Crystal, Symmetry, Functional, Remark, Energy of formation [eV per atom]
HfInS2, R-3m, WC, doubtful: it includes the strain energy of another functional's geometry, -1.17
BaAl2TiO6, "P4/mmm, No. 123", r²SCAN, -, -2.87
In2AlPAs2, "P3m1, No. 156", SCAN, -, -0.40
Ba2Pt3AgSn4, "P-4m2, No. 115", LDA, -, -0.72
Cu2CdSnS4, Pmm2, AM05, doubtful: it includes the strain energy of another functional's geometry, -0.34
Hf5Te4, "I4/m, No. 87", r²SCAN, -, -0.72
Co3Al2B2, Cmmm, LDA, doubtful: it includes the strain energy of another functional's geometry, -0.50
HfVS3Te, "P3m1, No. 156", HSE06, doubtful: it includes the strain energy of another functional's geometry, -1.28
Fe6TeSSe, "Cm, No. 8", PBEsol, -, -0.02
BaYGe2, Cmcm, PET-OMat-S (machine-learned potential), -, -0.69
La2Ni2SnSiC2, "P4mm, No. 99", PBEsol, -, -0.28
AlB6P7, "R3, No. 146", HSE06, -, -0.40
MoSeTe, "P1, No. 1", TM, doubtful: it includes the strain energy of another functional's geometry, -0.46
Ag2MgSnSTe3, "Cc, No. 9", HSE06, -, -0.47
WInOBr4, "C2/m, No. 12", LDA, -, -1.42
HfV5Cr2, I4/mmm, SevenNet-l3i5 (machine-learned potential), -, 0.09
Al3Te4, "C2/m, No. 12", LDA, -, -0.36
Pt10NiPd, "P2/m, No. 10", r²SCAN+rVV10, doubtful: it includes the strain energy of another functional's geometry, 0.01
ZrSiS4, I41/amd, PBEsol, -, -1.07
Sc4AgNi2Li, "R-3m, No. 166", BLYP, doubtful: it includes the strain energy of another functional's geometry, -0.33
Na2AlBO4, "I-4, No. 82", RPA@r²SCAN, doubtful: it includes the strain energy of another functional's geometry, -2.64
LaCoPb, "P4/nmm, No. 129", MACE-MPA-0 (machine-learned potential), -, -0.25
Hf3NbC2Si2, "P3m1, No. 156", optB86b-vdW, doubtful: it includes the strain energy of another functional's geometry, -0.79
La6CuAuAl6Si4, P-62m, r²SCAN, -, -0.63
Mn2Ni9Sb, "P4/mmm, No. 123", N12, doubtful: it includes the strain energy of another functional's geometry, -0.16
MnCo5Ga4, "P4/mmm, No. 123", PBEsol, -, -0.27
Co4Ge, C2/c, HSE06, doubtful: it includes the strain energy of another functional's geometry, -0.01
Sc2AgCu2, "I4/mmm, No. 139", PBEsol, -, -0.25
Ba2SrAlO, "P4/mmm, No. 123", MS-PBEl, -, -1.08
NbFe2Si, "Fm-3m, No. 225", vdW-DF2, -, -0.22
Ba2Mo2CO5, "P4/mmm, No. 123", PBEsol, -, -2.02
MgZnO2, "Cm, No. 8", PBEsol+D3, -, -2.16